Calculated properties

Mg2Ge2PAs3 (space group C2) / r2SCAN / direction-averaged hole mass mh (harmonic mean): 0.227 m0 / G_VRH: 31.01 GPa / Young's modulus (Voigt–Reuss–Hill average): 79.94 GPa / ν_VRH: 0.289 / aggregate compressional wave velocity VP: 5.176 km s⁻¹ / transverse elastic wave velocity in the polycrystal: 2.820 km s⁻¹
Ca3SiO4Br2 (space group P-1) / GAM (remark: doubtful) / direction-averaged hole mass mh (harmonic mean): 1.419 m0
Rb2SrSnTe4 (space group I-42m) / PBEsol+D3(BJ) / direction-averaged hole mass mh (harmonic mean): 1.162 m0
KNa2P (space group Fm-3m) / vdW-DF-cx / direction-averaged hole mass mh (harmonic mean): 0.341 m0
ordered MoSe1.5Te0.5 (space group C2/m), sheet, 2 layers thick / rVV10 / direction-averaged hole mass mh (harmonic mean): 1.063 m0
AsSe2 (space group C2/m), sheet, layer count 1 / vdW-DF2 / direction-averaged hole mass mh (harmonic mean): 0.251 m0
InGa5Al2P2As6 (space group Fmm2) / r2SCAN / direction-averaged hole mass mh (harmonic mean): 0.183 m0 / ΔH_mix relative to In3AlPAs3 (Pmm2) and Ga3AlPAs3 (Pmm2): 8.629 meV/atom
Cd3HgSe4 (space group Amm2) / HSE12 / direction-averaged hole mass mh (harmonic mean): 0.222 m0
Li3Ta2NbCo3Al3 (space group Imm2) / WC (remark: doubtful) / direction-averaged hole mass mh (harmonic mean): 0.417 m0
Sr2CN2F2 (space group P-3m1) / r2SCAN (remark: doubtful) / direction-averaged hole mass mh (harmonic mean): 6.373 m0
ZnCdHgS3 (space group Cc) / r2SCAN+D3(BJ)-ATM+SOC / direction-averaged hole mass mh (harmonic mean): 0.343 m0 / ΔH_mix relative to Cd2HgS3 (Cmc21) and Zn2HgS3 (Cmc21): 1.142 meV/atom
Cd2Zn2S3Se (space group Cm) / vdW-DF-cx / direction-averaged hole mass mh (harmonic mean): 0.354 m0
K2PbSn2Se4 (space group C2/m) / r2SCAN+rVV10 (remark: doubtful) / direction-averaged hole mass mh (harmonic mean): 0.321 m0
RuOsTe4 (space group P2/m) / r2SCAN+SOC / direction-averaged hole mass mh (harmonic mean): 0.381 m0
PbTiO3 (space group P2_1/m) / rVV10 / direction-averaged hole mass mh (harmonic mean): 1.001 m0
Ag2In4AsPTe4 (space group C222) / LAK / direction-averaged hole mass mh (harmonic mean): 0.155 m0
La2PbI2 (space group P-3m1), sheet, 1 layer / r2SCAN+rVV10 / direction-averaged hole mass mh (harmonic mean): 0.540 m0
Cd2Zn8Se7STe2 (space group C2) / r2SCAN / direction-averaged hole mass mh (harmonic mean): 0.549 m0 / ΔH_mix relative to CdZn4Se4Te (Imm2) and CdZn4S4Te (Imm2): 2.327 meV/atom
InFeTa2O8 (space group Cm) / r2SCAN (remark: doubtful) / direction-averaged hole mass mh (harmonic mean): 3.334 m0
Cs2PdS2 (space group Immm) / LDA / direction-averaged hole mass mh (harmonic mean): 0.932 m0 / G_VRH: 16.01 GPa / Young's modulus (Voigt–Reuss–Hill average): 42.55 GPa / ν_VRH: 0.329 / aggregate compressional wave velocity VP: 3.407 km s⁻¹
PdN2O6 (space group P2_1/c) / HISS (remark: doubtful) / direction-averaged hole mass mh (harmonic mean): 3.750 m0
Zr3Mn3Ir3Si2Ge (space group Imm2) / HSE06 / direction-averaged hole mass mh (harmonic mean): 0.326 m0 / ΔH_mix relative to ZrMnIrGe (F-43m) and ZrMnIrSi (F-43m): -0.029 meV/atom
ordered Sr0.75Ca0.25S (space group P4/mmm) / r2SCAN / direction-averaged hole mass mh (harmonic mean): 0.561 m0
K4Ag2Au2SeS3 (space group Imm2) / r2SCAN / direction-averaged hole mass mh (harmonic mean): 0.252 m0 / G_VRH: 19.31 GPa / Young's modulus (Voigt–Reuss–Hill average): 48.63 GPa / ΔH_mix relative to K2AgAuS2 (P-6m2) and K2AgAuSe2 (P-6m2): 2.908 meV/atom / ν_VRH: 0.259 / aggregate compressional wave velocity VP: 3.411 km s⁻¹
Cd4Te2SSe (space group Cm) / PBEsol+D3(BJ) / direction-averaged hole mass mh (harmonic mean): 0.209 m0 / ΔH_mix relative to Cd4S3Se (Cm) and Cd4Te3Se (Cm): 16.95 meV/atom
chloromagnesite (MgCl2), sheet, layer count 1 / LDA / direction-averaged hole mass mh (harmonic mean): 0.929 m0
TiSnPtSe6 (space group P312) / r2SCAN+rVV10 / direction-averaged hole mass mh (harmonic mean): 0.587 m0
MgZnGaPN4 (space group Pc) / HSE06 / direction-averaged hole mass mh (harmonic mean): 1.262 m0 / G_VRH: 101.7 GPa / Young's modulus (Voigt–Reuss–Hill average): 257.8 GPa / ΔH_mix relative to Mg2GaPN4 (Pmn21) and Zn2GaPN4 (Pmn21): -5.081 meV/atom / ν_VRH: 0.268 / aggregate compressional wave velocity VP: 8.223 km s⁻¹
ordered In0.5Al0.5Se (space group P-1) / WC / direction-averaged hole mass mh (harmonic mean): 0.331 m0
CsLiSnCl6 (space group P312) / PBEsol (remark: doubtful) / direction-averaged hole mass mh (harmonic mean): 4.873 m0
CaGaBSnO6 (space group R3) / HSE06 (remark: doubtful) / direction-averaged hole mass mh (harmonic mean): 1.332 m0
BiSBr (space group P2_1/m), sheet, 5 layers thick / rVV10 / direction-averaged hole mass mh (harmonic mean): 1.714 m0